Co2Ge (space group Pnma), +1% biaxial strain in the (010) plane | GGA-PBEsol | mean atomic volume: 11.3 Å³/atom
NbO6Sr2Ti (space group P4/mmm, tetragonal) | GGA-PBE | mean atomic volume: 12.9 Å³/atom